Calculated properties

| Crystal | Space group | Functional | Formation energy [eV per atom] |
|---|---|---|---|
| ZrSr2O2S2 | No. 139 | LDA | -2.91 |